Calculated properties

With DFT-PBEsol, we obtain for the (001) surface of PdPtTe2 (C2/m) (13.6 Å film) an electron work function of 4.72 eV. Calculations on a (001) film of AuCu5 (about 13 Å thick ({111} on the underlying cubic axes)) with DFT-PBE yield an electron work function of 4.76 eV. With DFT (LDA), we obtain for Ti<sub>2</sub>CrN<sub>3</sub> (110) (I4/mmm, tetragonal) (4.2 Å film) an electron work function of 3.33 eV. Calculations on TaAl (10-10) (R-3m, rhombohedral) (5.9 Å film) with DFT-PBE yield an electron work function of 4.11 eV.